Calculated properties

1. (1 0 0) Nb$_4$Ru surface (C2/m), 12.9 Å thick film: WC WF 3.15 eV
2. (0 1 0) Ni$_3$Sb$_2$As$_2$ surface (P2$_1$/c), 12.7 Å thick film: BEEF-vdW WF 4.87 eV
3. (0 1 0) Ag$_3$Cd$_2$BiO$_6$ surface (C2/m), 15.2 Å thick film: PBEsol (remark: doubtful) WF 5.08 eV
4. BaScAu (P4/nmm), (100) surface, 14.5 Å film: PBEsol WF 2.61 eV
5. Ti2Pd3 (Cmcm), (010) surface, 4.7 Å film: HSE06 WF 4.37 eV
6. (1 0 0) Pd$_7$Au$_5$ surface (C2/m), 12.8 Å thick film: GAM WF 4.99 eV
7. (10-10) TiNbSi surface (P-62m), 5.9 Å thick film: r²SCAN WF 3.91 eV
8. (0 1 0) IrSbP surface (P2$_1$/c), 9.3 Å thick film: PBEsol WF 4.91 eV
9. (1 0 0) PtAl$_3$ surface (Pnma), 10.2 Å thick film: mBEEF WF 4.50 eV
10. (0 0 1) Ti$_2$BN surface (Cmcm), 7.5 Å thick film: r²SCAN WF 3.41 eV
11. Y6BiSe5 (C2/m), (010) surface, 12.3 Å film: HISS WF 2.70 eV
12. LuCuIn (P-62m), (10-10) surface, 6.3 Å film: r²SCAN WF 3.47 eV
13. (0 1 0) Sr$_4$Ag surface (Fdd2), 3.8 Å thick film: EV93 WF 2.29 eV
14. (1 1 0) Sr$_3$Cu$_4$Al$_2$ surface (C2/m), 8.0 Å thick film: r²SCAN WF 2.79 eV
15. Ca6AgGa5 (Cmmm), (100) surface, 7.7 Å film: LDA (remark: doubtful: the cells may differ in a second way, such as a distortion that only some of them made, so their differences needn't come from the stated change) WF 3.53 eV
16. (1 0 0) Rh$_6$CoPt$_2$ surface (C2/m), 16.2 Å thick film: PBEsol WF 4.91 eV
17. (11-20) Mo$_2$Ru$_4$CuAl surface (R-3m), 4.3 Å thick film: PBEsol WF 4.93 eV
18. (1 0 0) BaPd$_2$InAl surface (P4/nmm), 9.1 Å thick film: LDA WF 3.55 eV
19. (1 0 1) Sr$_2$PdGa$_{10}$ surface (I4/mmm), 8.6 Å thick film: HSE06 WF 3.98 eV
20. (1 0 1) MgScNi surface (P4/mmm), 9.1 Å thick film: PBEsol WF 3.61 eV
21. (0 1 0) W$_5$Ag surface (Cmmm), 13.9 Å thick film: mBEEF WF 4.33 eV
22. NiAl5 (P-3m1), (10-10) surface, 4.9 Å film: LDA WF 4.23 eV
23. Pt3Pd7 (C2/m), (100) surface, 6.9 Å film: MS-PBEl WF 4.65 eV
24. Y3RhNi (P21/m), (010) surface, 3.9 Å film: HISS WF 2.79 eV
25. (1 0 0) Mg$_4$PdAl surface (I422), 13.4 Å thick film: MS-B86bl WF 3.37 eV
26. (0 1 0) MgNiSi surface (Pnma), 11.9 Å thick film: HSEsol WF 4.56 eV
27. (1 0 1) RuPt$_5$Pd$_4$ surface (P4/mmm), 10.8 Å thick film: N12 WF 4.73 eV
28. BaSr2Zn (P4mm), (110) surface, 11.4 Å film: r²SCAN WF 2.56 eV
29. HfCuZn (P-6m2), (11-20) surface, 10.7 Å film: r²SCAN+SOC WF 4.48 eV
30. (1 1 0) PtNi$_4$ surface (I4/m), 8.0 Å thick film: rMS-RPBEl WF 4.15 eV
31. (0001) BaPb$_3$ surface (R-3m), 5.7 Å thick film: HSE12s WF 2.67 eV
32. TiPt$_3$, (100)-oriented film, approx. thickness 8 Å, Pd instead of the outermost Pt: PBEsol WF 4.59 eV